DFT results

Task: estimate the r²SCAN result for a Zn atom (bonded to 4 O; 3.35 Å from the defect) at an O vacancy holding one H (charge +1; as H on metal; the missing O was bonded to 2 In and 1 Zn; nearest metals Zn at 2.1 Å, In at 2.1 Å, In at 2.1 Å, Ga at 3.0 Å and Zn at 3.5 Å) in amorphous InGaZnO4 quenched at 3 K/ps (remark: not checked against measurements; a learned potential made the glass; without the cell's charged background, about 0.2 eV higher per unit of positive charge; with the core hole its sign may differ).
Answer: initial-state Zn 1s core-level shift (CLS) from the mean Zn binding energy in the defect-free film -0.08 eV and Zn 1s binding energy shift in the initial-state approximation, relative to the same atom without the defect -0.14 eV

Task: estimate the r²SCAN result for a Zn atom (neighbours O at 2.00, 2.03 and 2.03 Å; H at 1.60 Å; nearest metal Zn at 2.79 Å; 1.6 Å from the defect) at interstitial H (charge -1; as H on metal; nearest metals Zn at 1.6 Å, Zn at 1.8 Å, Zn at 2.8 Å, Zn at 3.2 Å and Ga at 3.3 Å) in amorphous Ga-Zn oxide (Ga:Zn = 1:2) (remark: not checked against measurements; a learned potential made the glass; usually not the lowest form at this charge; includes a lasting rearrangement of the glass; without the cell's charged background, about 0.2 eV higher per unit of positive charge; with the core hole its sign may differ).
Answer: initial-state Zn 1s core-level shift (CLS) from the mean Zn binding energy in the defect-free film 0.94 eV and Zn 1s binding energy shift in the initial-state approximation, relative to the same atom without the defect 0.24 eV

Task: estimate the r²SCAN result for a Zn atom (bonded to 4 O; 2.93 Å from the defect) at an O vacancy (charge +2; the missing O was bonded to 1 In, 1 Ga and 2 Zn; nearest metals Zn at 2.4 Å, In at 2.5 Å, Zn at 2.7 Å, Zn at 2.9 Å and Ga at 3.0 Å) in amorphous 1:1:2 indium-gallium-zinc oxide (remark: not checked against measurements; a learned potential made the glass; includes a lasting rearrangement of the glass; without the cell's charged background, about 0.2 eV higher per unit of positive charge; with the core hole its sign may differ).
Answer: initial-state Zn 1s core-level shift (CLS) from the mean Zn binding energy in the defect-free film 0.09 eV and Zn 1s binding energy shift in the initial-state approximation, relative to the same atom without the defect 0.24 eV

Q: What does r²SCAN give for a Zn atom (bonded to 4 O; 3.47 Å from the defect) at interstitial H (charge -1; as H on metal; nearest metals Ga at 1.6 Å, Ga at 2.5 Å, Zn at 2.8 Å, Zn at 2.9 Å and Zn at 3.4 Å) in amorphous 1:3:2 indium-gallium-zinc oxide (remark: not checked against measurements; a learned potential made the glass; usually not the lowest form at this charge; includes a lasting rearrangement of the glass; without the cell's charged background, about 0.2 eV higher per unit of positive charge; with the core hole its sign may differ)?
A: The initial-state Zn 1s core-level shift (CLS) from the mean Zn binding energy in the defect-free film is 0.08 eV and the Zn 1s binding energy shift in the initial-state approximation, relative to the same atom without the defect is -0.12 eV.

Task: estimate the r²SCAN result for a Zn atom (bonded to 4 O; 3.44 Å from the defect) at an O vacancy (charge 0; the missing O was bonded to 4 Zn; nearest metals Zn at 1.5 Å, Zn at 1.7 Å, Zn at 2.0 Å, Zn at 2.1 Å and Zn at 2.8 Å) in gallium zinc oxide (amorphous, 1 Ga per 5 Zn) (remark: not checked against measurements; a learned potential made the glass; with the core hole its sign may differ).
Answer: initial-state Zn 1s core-level shift (CLS) from the mean Zn binding energy in the defect-free film -0.43 eV and Zn 1s binding energy shift in the initial-state approximation, relative to the same atom without the defect 0.05 eV

Q: What does r²SCAN give for a Zn atom (bonded to 5 O; 3.69 Å from the defect) at an O vacancy (charge 0; the missing O was bonded to 4 In; nearest metals In at 2.2 Å, In at 2.2 Å, In at 2.4 Å, In at 2.4 Å and In at 3.1 Å) in amorphous 4:2:3 indium-gallium-zinc oxide (remark: not checked against measurements; a learned potential made the glass; with the core hole its sign may differ)?
A: The initial-state Zn 1s core-level shift (CLS) from the mean Zn binding energy in the defect-free film is 0.25 eV and the Zn 1s binding energy shift in the initial-state approximation, relative to the same atom without the defect is 0.67 eV.

Q: What does r²SCAN give for a Zn atom (bonded to 4 O; 2.46 Å from the defect) at an O vacancy holding two H (charge +2; as one H on metal and a hydroxyl; the missing O was bonded to 1 In, 2 Ga and 1 Zn; nearest metals Zn at 1.8 Å, In at 2.0 Å, Ga at 2.4 Å, Ga at 2.8 Å and Ga at 3.2 Å) in amorphous In-Ga-Zn oxide (In:Ga:Zn = 1:2:1) (remark: not checked against measurements; a learned potential made the glass; includes a lasting rearrangement of the glass; without the cell's charged background, about 0.2 eV higher per unit of positive charge; with the core hole its sign may differ)?
A: The initial-state Zn 1s core-level shift (CLS) from the mean Zn binding energy in the defect-free film is -0.02 eV and the Zn 1s binding energy shift in the initial-state approximation, relative to the same atom without the defect is 0.41 eV.

Q: What does r²SCAN give for a Zn atom (bonded to 5 O; 2.77 Å from the defect) at interstitial H (charge +1; as a hydroxyl; nearest metals Zn at 2.4 Å, Zn at 2.4 Å, In at 2.5 Å, Zn at 2.8 Å and In at 2.9 Å) in amorphous In-Ga-Zn oxide (In:Ga:Zn = 5:1:6) (remark: not checked against measurements; a learned potential made the glass; without the cell's charged background, about 0.2 eV higher per unit of positive charge; with the core hole its sign may differ)?
A: The initial-state Zn 1s core-level shift (CLS) from the mean Zn binding energy in the defect-free film is 0.28 eV and the Zn 1s binding energy shift in the initial-state approximation, relative to the same atom without the defect is 0.18 eV.

Q: What does r²SCAN give for a Zn atom (neighbours O at 1.93, 1.96, 2.02 and 2.12 Å; nearest metal Zn at 3.10 Å; 2.3 Å from the defect) at an O vacancy (charge +2; the missing O was bonded to 2 In and 2 Zn; nearest metals In at 2.0 Å, Zn at 2.3 Å, Zn at 2.3 Å, In at 3.0 Å and Zn at 3.4 Å) in amorphous 3:1:1 indium-gallium-zinc oxide (remark: not checked against measurements; a learned potential made the glass; includes a lasting rearrangement of the glass; without the cell's charged background, about 0.2 eV higher per unit of positive charge; with the core hole its sign may differ)?
A: The initial-state Zn 1s core-level shift (CLS) from the mean Zn binding energy in the defect-free film is 0.69 eV and the Zn 1s binding energy shift in the initial-state approximation, relative to the same atom without the defect is 0.83 eV.

Q: What does r²SCAN give for a Zn atom (bonded to 4 O; to 5 O without the defect; 2.70 Å from the defect) at an O vacancy holding two H (charge +2; as one H on metal and a hydroxyl; the missing O was bonded to 1 In and 3 Zn; nearest metals Zn at 1.9 Å, Zn at 1.9 Å, In at 2.4 Å, Zn at 2.5 Å and Zn at 3.0 Å) in indium zinc oxide (amorphous, 1 In per 3 Zn) (remark: not checked against measurements; a learned potential made the glass; without the cell's charged background, about 0.2 eV higher per unit of positive charge; with the core hole its sign may differ)?
A: The initial-state Zn 1s core-level shift (CLS) from the mean Zn binding energy in the defect-free film is -0.03 eV and the Zn 1s binding energy shift in the initial-state approximation, relative to the same atom without the defect is 0.19 eV.

Q: What does r²SCAN give for a Zn atom (bonded to 4 O; 3.81 Å from the defect) at an O vacancy (charge 0; the missing O was bonded to 1 Ga and 2 Zn; nearest metals Ga at 1.5 Å, Zn at 1.6 Å, Zn at 2.6 Å, Ga at 2.9 Å and Zn at 3.7 Å) in amorphous 1:3:6 indium-gallium-zinc oxide (remark: not checked against measurements; a learned potential made the glass; includes a lasting rearrangement of the glass; with the core hole its sign may differ)?
A: The initial-state Zn 1s core-level shift (CLS) from the mean Zn binding energy in the defect-free film is -0.09 eV and the Zn 1s binding energy shift in the initial-state approximation, relative to the same atom without the defect is -0.47 eV.

Q: What does r²SCAN give for a Zn atom (with a share of the trapped electrons; neighbours O at 1.95, 1.99 and 2.02 Å; nearest metal Zn at 2.44 Å; 3.89 Å from the defect) at an O vacancy holding one H (charge -1; as H on metal; the missing O was bonded to 4 Zn; nearest metals Zn at 1.8 Å, Zn at 1.9 Å, Zn at 2.1 Å, Zn at 2.7 Å and Zn at 3.1 Å) in indium zinc oxide (amorphous, 1 In per 5 Zn) (remark: not checked against measurements; a learned potential made the glass; it may ionize in a larger cell; metals trap two of the electrons, and in HSE06 such forms are almost never as stable as charge +1; without the cell's charged background, about 0.2 eV higher per unit of positive charge; with the core hole its sign may differ)?
A: The initial-state Zn 1s core-level shift (CLS) from the mean Zn binding energy in the defect-free film is 0.58 eV and the Zn 1s binding energy shift in the initial-state approximation, relative to the same atom without the defect is 0.40 eV.